Task: estimate the r²SCAN+rVV10 with independent particles and HSE06's gap, where absorption reaches 1 per μm result for Li2GeSeS2 [Cmc21] (remark: by direct transitions alone, 0.47 eV above the indirect gap).
Answer: optical absorption edge taken at α = 1 μm⁻¹ 3.69 eV

Task: estimate the an independent-particle absorption spectrum (r²SCAN+D4, shifted to HSE06's gap) result for orthorhombic Ti2N2IBr [Cmcm].
Answer: optical absorption edge taken at α = 1 μm⁻¹ 0.66 eV, high-frequency dielectric constant ε_∞ in the independent-particle approximation 8.54, polarization-dependent absorption edge shift 1.07 eV, linear absorption coefficient at a wavelength of 1550 nm 3.39 per μm and calculated optical absorption edge minus bandgap 0.00 eV

Q: What does r²SCAN+rVV10 with independent particles and r²SCAN+rVV10's gap, where absorption reaches 1 per μm give for rhombohedral InSCl [R3m] (remark: by direct transitions alone, 0.15 eV above the indirect gap)?
A: The optical absorption edge taken at α = 1 μm⁻¹ is 2.89 eV.

Q: What does r²SCAN with independent particles and HSE06's gap, where absorption reaches 1 per μm give for rhombohedral Ba2CuO2F [R-3m]?
A: The optical absorption edge taken at α = 1 μm⁻¹ is 3.91 eV.

Q: What does r²SCAN+rVV10 with independent particles and r²SCAN+rVV10's gap, where absorption reaches 1 per μm give for SnS [P63mc] (gap: own, wavelength: 589, thickness: 500) (remark: by direct transitions alone, 0.41 eV above the indirect gap)?
A: The optical absorption edge taken at α = 1 μm⁻¹ is 0.96 eV.

Task: estimate the r²SCAN+rVV10 with independent particles and G0W0's gap, where absorption reaches 1 per μm result for beta-tellurium monoiodide (remark: by direct transitions alone, 0.40 eV above the indirect gap).
Answer: optical absorption edge taken at α = 1 μm⁻¹ 1.81 eV

Task: estimate the r²SCAN with independent particles and HSE06's gap, where absorption reaches 1 per μm result for cubic strontium titanate (remark: by direct transitions alone, 0.39 eV above the indirect gap).
Answer: optical absorption edge taken at α = 1 μm⁻¹ 3.72 eV

Q: What does r²SCAN with independent particles and r²SCAN's gap, where absorption reaches 1 per μm give for orthorhombic Cd2ZnO3 [Cmc21]?
A: The optical absorption edge taken at α = 1 μm⁻¹ is 0.43 eV.

Q: What does r²SCAN+rVV10 with independent particles and HSE06's gap, where absorption reaches 1 per μm give for Re2Se3S [P-1] (gap: HSE06, wavelength: 589, thickness: 500) (remark: by direct transitions alone, 0.06 eV above the indirect gap)?
A: The optical absorption edge taken at α = 1 μm⁻¹ is 1.83 eV.

Task: estimate the r²SCAN with independent particles and r²SCAN's gap, where absorption reaches 1 per μm result for cubic Cs2SbF7 [Fm-3m] (gap: own, wavelength: 589, thickness: 500) (remark: by direct transitions alone, 0.06 eV above the indirect gap).
Answer: optical absorption edge taken at α = 1 μm⁻¹ 1.47 eV

Q: What does an independent-particle absorption spectrum (r²SCAN+D4, shifted to HSE06's gap) give for SbSCl [C2/m] (remark: by direct transitions alone, 0.50 eV above the indirect gap)?
A: The optical absorption edge taken at α = 1 μm⁻¹ is 2.55 eV.

Task: estimate the r²SCAN+rVV10 with independent particles and r²SCAN+rVV10's gap, where absorption reaches 1 per μm result for paraelectric antimony sulfoiodide [Pnma] (remark: by direct transitions alone, 0.11 eV above the indirect gap).
Answer: optical absorption edge taken at α = 1 μm⁻¹ 2.00 eV

Task: estimate the r²SCAN+rVV10 with independent particles and HSE06's gap, where absorption reaches 1 per μm result for orthorhombic RaTeI [Pnma] (remark: by direct transitions alone, 0.58 eV above the indirect gap).
Answer: optical absorption edge taken at α = 1 μm⁻¹ 1.86 eV

Q: What does r²SCAN+rVV10 with independent particles and HSE06's gap, where absorption reaches 1 per μm give for orthorhombic titanyl bromide [Imm2] (remark: by direct transitions alone, 0.19 eV above the indirect gap)?
A: The optical absorption edge taken at α = 1 μm⁻¹ is 2.84 eV.

Q: What does r²SCAN with independent particles and HSE06's gap, where absorption reaches 1 per μm give for orthorhombic Cs2CdTiSe4 [Imm2]?
A: The optical absorption edge taken at α = 1 μm⁻¹ is 3.13 eV.

Q: What does r²SCAN with independent particles and HSE06's gap, where absorption reaches 1 per μm give for triclinic Hg8Sb3O4F15 [P1]?
A: The optical absorption edge taken at α = 1 μm⁻¹ is 3.37 eV.